Computed values

Mg3ZnS3O (Amm2) by r2SCAN → lattice parameter a 3.670 Å, unit cell dimension b 8.949 Å, c-axis lattice parameter 8.096 Å